DFT results

Formula, Case, Functional, V 3d component of the MO emptied upon vertical ionization [%], Root-mean-square (RMS) radius of the orbital from which the electron is removed in vertical ionization [Å]
gaseous V(vinyl)4, name: tetravinylvanadium, ωB97M-V//ωB97X-D3(BJ), 93, 1.1